First-principles data

- the aqueous cleavage of the Si-Ge bond of SiH3-GeH3 (a cluster model of SiGe) by water (helped by H3PO4), 3 further explicit waters, etchant at 1 mol/L, direct path with no adduct: LC-ωPBE-D3(BJ)/SMD//B3LYP-D4 (remark: this method missed its lab check; ωB97M-V's barriers for Ge and SiGe are far above those from measured etch rates) Gibbs energy barrier at 25 °C (largest rise from the reactants or any minimum reached first) 133.2 kJ/mol, log10 of the Eyring rate per bond in s⁻¹ (25 °C, 1 mol/L of etchant) -10.5
- Ti-N bond rupture in aqueous solution for the cluster TiF3-NHTi(OH)3 (model of the oxidized Ti nitride surface) attacked by HO2⁻ with its O-O bond left intact, 3 additional explicit H₂O, etchant at 1 mol L⁻¹, path starting with binding of the new group at the metal center: PBE0-D3(BJ)/SMD//B3LYP-D4 (remark: this method missed its lab check; the metal has fewer neighbors than in many solids, so may react far more easily than its film; the metal may hold too few waters; ωB97M-V's barriers on metals are below measured ones; forms with a further bridge, which can be much lower, were left out) Gibbs energy barrier at 25 °C (largest rise from the reactants or any minimum reached first) 30.6 kJ/mol, log10 of the Eyring rate per bond in s⁻¹ (25 °C, 1 mol/L of etchant) 7.4
- the aqueous cleavage of the Hf-N bond of HfF3-NH2 (a cluster model of the oxidised surface of a nitride of Hf) by HF, 3 further explicit waters, etchant at 1 mol/L, a path on which the metal first binds the new group: DLPNO-CCSD(T)/CBS//B3LYP-D4 plus ωB97M-V/SMD solvation (remark: this method missed its lab check; the metal has fewer neighbors than in many solids, so may react far more easily than its film; the metal may hold too few waters; ωB97M-V's barriers on metals are below measured ones) Gibbs energy barrier at 25 °C (largest rise from the reactants or any minimum reached first) 46.9 kJ/mol, log10 of the Eyring rate per bond in s⁻¹ (25 °C, 1 mol/L of etchant) 4.6
- reaction of the OH⁻ anion with Ge(SiH3)(OH)2–SiH3 (model compound for SiGe) that cleaves the Ge–Si linkage in water, 2 added explicit waters, c(etchant) = 1 mol/L, along the associative path: PBE0-D3(BJ)/SMD//B3LYP-D4 (remark: this method missed its lab check; ωB97M-V's barriers for Ge and SiGe are far above those from measured etch rates) Gibbs energy barrier at 25 °C (largest rise from the reactants or any minimum reached first) 61.4 kJ/mol, log10 of the Eyring rate per bond in s⁻¹ (25 °C, 1 mol/L of etchant) 2.0
- rupture of the silicon–oxygen bond of the low-k organosilicate model compound Si(CH3)F2-OSiH3 by H3PO4 in an aqueous medium, 3 added explicit waters, c(etchant) = 1 mol/L, along the associative path: ωB97M-V/SMD//B3LYP-D4 (remark: this method missed its lab check) Gibbs energy barrier at 25 °C (largest rise from the reactants or any minimum reached first) 68.4 kJ/mol, log10 of the Eyring rate per bond in s⁻¹ (25 °C, 1 mol/L of etchant) 0.8, log10 of the second-order Eyring rate constant per bond in L mol⁻¹ s⁻¹ (25 °C, dilute limit) 0.8
- the aqueous cleavage of the Sn-O bond of Sn(OH)3-OSn(OH)2CH3 (a cluster model of a tin-oxo resist) by F⁻, 3 further explicit waters, etchant at 1 mol/L, a path on which the metal first binds the new group: r²SCAN-D4/SMD//B3LYP-D4 (remark: this method missed its lab check; the metal has fewer neighbors than in many solids, so may react far more easily than its film; the metal may hold too few waters; ωB97M-V's barriers on metals are below measured ones; forms with a further bridge, which can be much lower, were left out) Gibbs energy barrier at 25 °C (largest rise from the reactants or any minimum reached first) 42.0 kJ/mol, log10 of the Eyring rate per bond in s⁻¹ (25 °C, 1 mol/L of etchant) 5.4
- the aqueous cleavage of the Si-O bond of Si(OH)2F-OSiH3 (a cluster model of SiO2) by F⁻, 2 further explicit waters, etchant at 1 mol/L, associative path: DLPNO-CCSD(T)/CBS//B3LYP-D4 plus ωB97M-V/SMD solvation (remark: this method missed its lab check) Gibbs energy barrier at 25 °C (largest rise from the reactants or any minimum reached first) 54.5 kJ/mol, log10 of the Eyring rate per bond in s⁻¹ (25 °C, 1 mol/L of etchant) 3.2
- reaction of the HF2⁻ anion with WO2(OH)–OWO2OH (model compound for WO3) that cleaves the W–O linkage in water, 3 additional explicit H₂O, etchant at 1 mol L⁻¹, path starting with binding of the new group at the metal center: r²SCAN-D4/SMD//B3LYP-D4 (remark: this method missed its lab check; the metal has fewer neighbors than in many solids, so may react far more easily than its film; the metal may hold too few waters; ωB97M-V's barriers on metals are below measured ones; forms with a further bridge, which can be much lower, were left out) Gibbs energy barrier at 25 °C (largest rise from the reactants or any minimum reached first) 52.6 kJ/mol, log10 of the Eyring rate per bond in s⁻¹ (25 °C, 1 mol/L of etchant) 3.6
- the aqueous cleavage of the Si-Sb bond of SiF3-SbH2 (a cluster model of antimony-doped silicon) by HF, 3 further explicit waters, etchant at 1 mol/L, an alternative to the lowest path found, associative path: PBE0-D3(BJ)/SMD//B3LYP-D4 (remark: this method missed its lab check) Gibbs energy barrier at 25 °C (largest rise from the reactants or any minimum reached first) 69.0 kJ/mol
- Ge-Ge bond scission of the Ge model cluster Ge(OH)3-GeH3 by HF in the presence of H3O⁺ in water, 1 M pre-complexed etchant, +3 explicit H2O, associative route: PBE0-D3(BJ)/SMD//B3LYP-D4 (remark: this method missed its lab check; ωB97M-V's barriers for Ge and SiGe are far above those from measured etch rates) Gibbs energy barrier at 25 °C (largest rise from the reactants or any minimum reached first) 174.2 kJ/mol, log10 of the Eyring rate per bond in s⁻¹ (25 °C, 1 mol/L of preassociated etchant) -17.7
- the aqueous cleavage of the Ge-Si bond of GeH(OH)2-SiH3 (a cluster model of SiGe) by acid hydrolysis with H3O⁺, 3 further explicit waters, etchant at 1 mol/L, dissociative path: r²SCAN-D4/SMD//B3LYP-D4 (remark: this method missed its lab check; probably too high, as the hydronium must stay beside the bond; ωB97M-V's barriers for Ge and SiGe are far above those from measured etch rates) Gibbs energy barrier at 25 °C (largest rise from the reactants or any minimum reached first) 186.8 kJ/mol, log10 of the Eyring rate per bond in s⁻¹ (25 °C, 1 mol/L of etchant) -19.9
- the aqueous cleavage of the Ge-Ge bond of Ge(OGeH3)(GeH3)2-GeH3 (a cluster model of germanium under its native oxide) by HF, 3 further explicit waters, etchant at 1 mol/L, direct path with no adduct: ωB97M-V/C-PCM//B3LYP-D4 (remark: this method missed its lab check; ωB97M-V's barriers for Ge and SiGe are far above those from measured etch rates) Gibbs energy barrier at 25 °C (largest rise from the reactants or any minimum reached first) 159.5 kJ/mol, log10 of the Eyring rate per bond in s⁻¹ (25 °C, 1 mol/L of etchant) -15.1